Simulation summary

gallium aluminum antimonide (Ga6AlSb7) in #146, neutral V_Sb defect (site 3 of 3), pure-element reservoirs, 28-atom supercell; PET-OMat-S (machine-learned potential); defect formation enthalpy ΔH_f: 2.8 eV
Ti2Ru3Ir3Al4 intermetallic in #44, neutral Al_Ru defect (site 2 of 3), cell size N_atoms = 24; DFT-PBEsol; density of states N(E) averaged over approximately E_F ± 0.4 eV: 0.207 states/eV per atom
zirconium titanium vanadium carbide (Zr2TiVC4) in #160, (11-20) surface, film 7.9 angstroms in thickness; DFT (r2SCAN); E_surf: 3.1 J/m^2
Co3Ni3Si4 in Pmm2, neutral Ni vacancy (next to 2 Co, 3 Ni and 6 Si), 30-atom cell, from the pure elements; PET-OMat-S (machine-learned potential); defect formation enthalpy ΔH_f: 1.5 eV